Computed values

When Li2PtH6 (lithium hexahydridoplatinate(IV)) (Fm-3m) is calculated with r²SCAN, the atomic volume is 8 A^3/atom.
We ran r²SCAN on Pt2Er3 (P-3m1) and found that its mass per unit volume is 12.57 g cm⁻³, its energy relative to competing phases is 15 meV per atom and its DOS(E_F) is 0.41 per eV per atom.
We ran r²SCAN on PaDyO4 (R-3m) and found that its mass per unit volume is 9.76 g cm⁻³ and its energy relative to competing phases is 7 meV per atom.
We ran VASP (PBEsol with hybrid band edges) on WS2, doped with 10^15.3 cm⁻³ As, grown at 675 °C with anion share 0.6 and 10^−0.5 bar of hydrogen, annealed at 650 °C (remark: hydrogen from H2 or its compound with the anion, whichever gives it the lower chemical potential) and found that its log10 of the free hole concentration p in cm⁻³ is 15.12, its acceptor ionisation energy is 0.195 eV, its log₁₀(solubility/cm⁻³) is 16.22 and its thermodynamic supersaturation is -0.197 eV.
We ran r²SCAN on BaCs2H4 (I-42d) and found that its mass per unit volume is 4.06 g cm⁻³, its energy relative to competing phases is 47 meV per atom and its E_coh is 2.20 eV/atom.
When the (001) surface of LaThAu (Pnma) is calculated with r2SCAN+rVV10, the specific surface energy is 1.3 J m-2.
We ran our DFT code (PBE) with saddles on copper alloyed with 0.067% zirconium and having 120 nm grains with Σ5(310) boundaries and found that its in-grain solute concentration c_g is 0.000 at% and its E_seg is -1.63 eV.
We ran our DFT code (PBEsol) on Si: silicon with 1 B and 1 Si added, structure a98b33 and found that its relative energy (starting structure = 0) is -0.22 eV.